Task: estimate the GGA-PBE result for monoclinic silicon carbide (SiC) [#8].
Answer: min. NN distance for Si 1.903 Å

Q: What does GGA-PBEsol give for moganite (silica)?
A: The min. NN distance for Si is 1.629 Å.